Calculated properties

We ran r2SCAN+D3(BJ) on Hf2SnSe4Te2 (No. 12) and found that its bulk modulus is 28 GPa. We ran GW (G₀W₀@r2SCAN) on CuAl2AsTe2 (No. 119) and found that its theoretical band gap is 1.56 eV.